First-principles data

orthorhombic ZnGeN2 (Pna21) by r²SCAN -> εs 10.0
Nb4O12V (P1) by r2SCAN+U and HSE06 -> εs 37.2
Mg2OS (Pmmn) by r²SCAN -> εs 14.2
3R-CuFeO2 by r2SCAN+U and PBEsol+U -> εs 17.6
MgO5Ti2 (C2/c) by r²SCAN -> εs 33.5; vs lab value: MgO5Ti2 (pseudobrookite type, Cmcm): static permittivity 16 (ceramic, 293 K, at 1 MHz)
Mo4Na5O16Tb (I4_1/a) by r²SCAN -> εs 7.6
AsCoHO5Sr (P2_12_12_1) by r2SCAN+U and HSE06 -> εs 8.3
F3Sc (P6/mmm) by r²SCAN -> εs 6.6
Ag2ZnSnTeS3 (Cm) by r2SCAN and r2SCAN+rVV10 -> εs 10.9
AgBiMo4O14 (I4) by r²SCAN (remark: has imaginary modes) -> εs 18.5
IO3Tl (R3m) by r²SCAN -> εs 24.3
F7ScSn (P2_1) by r²SCAN -> εs 8.2
CaReO4Cl·2H2O (Cmcm) by r²SCAN (remark: has imaginary modes) -> εs 6.2
MoS2 (P6_3/mmc) by r2SCAN and r2SCAN+rVV10 (remark: has imaginary modes) -> εs 10.4; vs lab value: static permittivity 6.28 (2H, single crystal, along c, 298 K, derived from single-oscillator fit, infrared reflectance)
CsF7Sb2 (C2/c) by r²SCAN -> εs 8.1
FKO4SSn (P-1) by r²SCAN -> εs 12.7
BiAsN (Cm) by r2SCAN and r2SCAN+rVV10 -> εs 10.4
Ge2Sr (Pnma) by r²SCAN -> εs 20.6
pyrochlore Bi2O7Pt2 by r²SCAN (remark: has imaginary modes) -> εs 34.2
La3Mo4O16F (P-1) by r²SCAN -> εs 12.8
AgF6NiZn (C2/c) by r2SCAN+U and HSE06 -> εs 6.5
IrP2Si3 (P1) by r²SCAN -> εs 18.0
PdS2 (C2/m) by r2SCAN and r2SCAN+rVV10 -> εs 18.1
ErP2Se6Tl (P2_1) by r2SCAN and r2SCAN+rVV10 -> εs 12.5